First-principles data

GGA-PBEsol predicts that N at the Σ3 (111) symmetric tilt boundary about [1-10] in bcc W (number of solute atoms per unit GB area = 1.44 nm⁻²) (remark: the same calculation in r2SCAN missed its lab check) has a minimum segregation energy over all sites, relative to the most stable bulk W site (negative if bound) of -3.17 eV.